First-principles data

We ran HSE06 on AgCuHgGeTe4 [C2] (C2 order) (remark: doubtful: it includes the strain energy of another functional's geometry) and found that its energy relative to the ordered I-4 structure is 93.70 meV atom⁻¹.